DFT results

amorphous Si0.7Y0.3O1.85 on GaAs was studied in r2SCAN (remark: a learned potential made the glass; this method failed its lab check), where its insulator density equals 3.134 g/cm3 and its electronic dielectric constant of the gate insulator equals 2.604.